tetragonal Y2MgSn2 (P4/mbm) by r2SCAN => EFG Vzz (Sn) 14.8 ×10²¹ V/m², (Vxx − Vyy)/Vzz at the Sn site 0.89
monoclinic Cs2RaNb2O7 (C2/m) by r2SCAN => EFG Vzz (Cs) 5.43 ×10²¹ V/m², (Vxx − Vyy)/Vzz at the Cs site 0.03, absolute value of eQV_zz/h at the cesium nucleus 0.450 MHz, highest pure quadrupole resonance frequency of cesium 0.097 MHz, EFG Vzz (Ra) 4.62 ×10²¹ V/m², (Vxx − Vyy)/Vzz at the Ra site 0.02
hexagonal Sc2N (P6_3mc) by r2SCAN => EFG Vzz (N) 0.48 ×10²¹ V/m², (Vxx − Vyy)/Vzz at the N site 0.00, absolute value of eQV_zz/h at the nitrogen nucleus 0.238 MHz, highest pure quadrupole resonance frequency of nitrogen 0.178 MHz
tetragonal Ti2W2Rh (I4/mmm) by r2SCAN => EFG Vzz (Ti) -0.05 ×10²¹ V/m², (Vxx − Vyy)/Vzz at the Ti site 0.00, absolute value of eQV_zz/h at the titanium nucleus 0.310 MHz, highest pure quadrupole resonance frequency of titanium 0.066 MHz, EFG Vzz (W) 10.3 ×10²¹ V/m², (Vxx − Vyy)/Vzz at the W site 0.00
SrHfRh (P4/nmm) by r2SCAN => EFG Vzz (Sr) -0.38 ×10²¹ V/m², (Vxx − Vyy)/Vzz at the Sr site 0.00, absolute value of eQV_zz/h at the strontium nucleus 2.78 MHz, highest pure quadrupole resonance frequency of strontium 0.463 MHz, EFG Vzz (Hf) 16.9 ×10²¹ V/m², (Vxx − Vyy)/Vzz at the Hf site 0.00
monoclinic Ca2In3Sn4 (C2/m) by r2SCAN => EFG Vzz (Ca) 1.00 ×10²¹ V/m², (Vxx − Vyy)/Vzz at the Ca site 0.41, absolute value of eQV_zz/h at the calcium nucleus 0.982 MHz, highest pure quadrupole resonance frequency of calcium 0.207 MHz
Ba2MgIn3Sn4 (P-4m2) by r2SCAN => EFG Vzz (Ba) 0.62 ×10²¹ V/m², (Vxx − Vyy)/Vzz at the Ba site 0.98, absolute value of eQV_zz/h at the barium nucleus 3.52 MHz, highest pure quadrupole resonance frequency of barium 2.02 MHz, EFG Vzz (Mg) -0.08 ×10²¹ V/m², (Vxx − Vyy)/Vzz at the Mg site 0.00
tetragonal RbCO (I4/mmm) by r2SCAN => EFG Vzz (Rb) 2.34 ×10²¹ V/m², (Vxx − Vyy)/Vzz at the Rb site 0.00, absolute value of eQV_zz/h at the rubidium nucleus 7.55 MHz, highest pure quadrupole resonance frequency of rubidium 3.78 MHz, EFG Vzz (C) 0.64 ×10²¹ V/m², (Vxx − Vyy)/Vzz at the C site 0.00
orthorhombic Ta3Ni2Pt3 (Immm) by r2SCAN => EFG Vzz (Ni) -2.21 ×10²¹ V/m², (Vxx − Vyy)/Vzz at the Ni site 0.67, absolute value of eQV_zz/h at the nickel nucleus 8.65 MHz, highest pure quadrupole resonance frequency of nickel 4.64 MHz
rhombohedral CuAu4Al2 (R-3m) by r2SCAN => EFG Vzz (Al) 0.16 ×10²¹ V/m², (Vxx − Vyy)/Vzz at the Al site 0.00, absolute value of eQV_zz/h at the aluminum nucleus 0.550 MHz, highest pure quadrupole resonance frequency of aluminum 0.165 MHz
rhombohedral GdSc(BO3)2 (R-3) by r2SCAN => EFG Vzz (Gd) -10.2 ×10²¹ V/m², (Vxx − Vyy)/Vzz at the Gd site 0.00, absolute value of eQV_zz/h at the gadolinium nucleus 313 MHz, highest pure quadrupole resonance frequency of gadolinium 156 MHz, EFG Vzz (Sc) -1.56 ×10²¹ V/m², (Vxx − Vyy)/Vzz at the Sc site 0.00
hexagonal VCrAlC (P6_3mc) by r2SCAN => EFG Vzz (C) 0.29 ×10²¹ V/m², (Vxx − Vyy)/Vzz at the C site 0.89
orthorhombic Pt5Cu2Si (Pbam) by r2SCAN => EFG Vzz (Cu) 1.44 ×10²¹ V/m², (Vxx − Vyy)/Vzz at the Cu site 0.03, absolute value of eQV_zz/h at the copper nucleus 7.67 MHz, highest pure quadrupole resonance frequency of copper 3.84 MHz, EFG Vzz (Si) 2.88 ×10²¹ V/m², (Vxx − Vyy)/Vzz at the Si site 0.48
CoNi3Ga4 (I4/mmm) by r2SCAN => EFG Vzz (Ga) 0.76 ×10²¹ V/m², (Vxx − Vyy)/Vzz at the Ga site 0.95, absolute value of eQV_zz/h at the gallium nucleus 3.16 MHz, highest pure quadrupole resonance frequency of gallium 1.80 MHz
La5Ni2 (C2/c) by r2SCAN => EFG Vzz (Ni) 5.84 ×10²¹ V/m², (Vxx − Vyy)/Vzz at the Ni site 0.56, absolute value of eQV_zz/h at the nickel nucleus 22.9 MHz, highest pure quadrupole resonance frequency of nickel 12.0 MHz
CsAlS3 (Cc) by r2SCAN+rVV10 => EFG Vzz (Cs) -3.99 ×10²¹ V/m², (Vxx − Vyy)/Vzz at the Cs site 0.85, absolute value of eQV_zz/h at the cesium nucleus 0.331 MHz, highest pure quadrupole resonance frequency of cesium 0.065 MHz, EFG Vzz (Al) -0.94 ×10²¹ V/m², (Vxx − Vyy)/Vzz at the Al site 0.77
monoclinic Y2Co2Al (C2/c) by r2SCAN => EFG Vzz (Y) 7.18 ×10²¹ V/m², (Vxx − Vyy)/Vzz at the Y site 0.75, EFG Vzz (Co) 0.93 ×10²¹ V/m², (Vxx − Vyy)/Vzz at the Co site 0.74, absolute value of eQV_zz/h at the cobalt nucleus 9.49 MHz, highest pure quadrupole resonance frequency of cobalt 1.92 MHz
orthorhombic Sc2ZrRu (Immm) by r2SCAN => EFG Vzz (Sc) 4.42 ×10²¹ V/m², (Vxx − Vyy)/Vzz at the Sc site 0.38, absolute value of eQV_zz/h at the scandium nucleus 23.5 MHz, highest pure quadrupole resonance frequency of scandium 4.96 MHz, EFG Vzz (Zr) 5.54 ×10²¹ V/m², (Vxx − Vyy)/Vzz at the Zr site 0.76
tetragonal Ti12Ga3Al (P4/mmm) by r2SCAN => EFG Vzz (Al) -0.27 ×10²¹ V/m², (Vxx − Vyy)/Vzz at the Al site 0.00, absolute value of eQV_zz/h at the aluminum nucleus 0.955 MHz, highest pure quadrupole resonance frequency of aluminum 0.286 MHz
monoclinic Cu2F5 (C2/c) by r2SCAN => EFG Vzz (Cu) -11.3 ×10²¹ V/m², (Vxx − Vyy)/Vzz at the Cu site 0.15, absolute value of eQV_zz/h at the copper nucleus 60.0 MHz, highest pure quadrupole resonance frequency of copper 30.1 MHz
tetragonal CdAlRhO4 (P4_122) by r2SCAN => EFG Vzz (Cd) 1.55 ×10²¹ V/m², (Vxx − Vyy)/Vzz at the Cd site 0.64, EFG Vzz (Al) -1.25 ×10²¹ V/m², (Vxx − Vyy)/Vzz at the Al site 0.23, absolute value of eQV_zz/h at the aluminum nucleus 4.43 MHz, highest pure quadrupole resonance frequency of aluminum 1.32 MHz
LiV3Co4Sb4 (I-42m) by r2SCAN => EFG Vzz (Li) 0.026 ×10²¹ V/m², (Vxx − Vyy)/Vzz at the Li site 0.00, absolute value of eQV_zz/h at the lithium nucleus 0.025 MHz, highest pure quadrupole resonance frequency of lithium 0.013 MHz, EFG Vzz (Co) -3.71 ×10²¹ V/m², (Vxx − Vyy)/Vzz at the Co site 0.21
Li10N3I (P-6m2) by r2SCAN => EFG Vzz (N) 0.64 ×10²¹ V/m², (Vxx − Vyy)/Vzz at the N site 0.78, absolute value of eQV_zz/h at the nitrogen nucleus 0.317 MHz, highest pure quadrupole resonance frequency of nitrogen 0.300 MHz, EFG Vzz (I) -1.75 ×10²¹ V/m², (Vxx − Vyy)/Vzz at the I site 0.00
orthorhombic TlErF4 (Cmcm) by r2SCAN => EFG Vzz (Tl) 7.35 ×10²¹ V/m², (Vxx − Vyy)/Vzz at the Tl site 0.01